Calculations on a pair made of a vacant O site and Sc substituting for Hf ($\mathrm{Va_{O}}$–$\mathrm{Sc_{Hf}}$) in monoclinic HfO$_{2}$ [P2$_{1}$/c, monoclinic] (O site in a shell of 4 Hf, mean radius 2.20 Å, charge states 0 and -1 with net moments of 1 μB and 0 μB respectively, the 0 state being metastable) with r2SCAN + one-dimensional multiphonon theory with HSE06 coupling (remark: such values missed their lab check badly, and real capture can be far faster) yield an electron capture cross section by direct multiphonon emission at 300 K for the defect in charge state 0 of 1.8e-15 cm².